DFT results

Calculations on neutral H_i in monoclinic BaLaFeBiO6 (#8) (30-atom cell) with HSE06 yield a net spin magnetic moment per cell of 13 Bohr magnetons and a largest local magnetic moment (spin contribution) of 4.052 Bohr magnetons.